First-principles data

Within r2SCAN meta-GGA, tungsten diarsenide(201̄) surface (C2/m, No. 12) (slab: large) is found to have an adsorption energy of O by r2SCAN of 0.36 eV.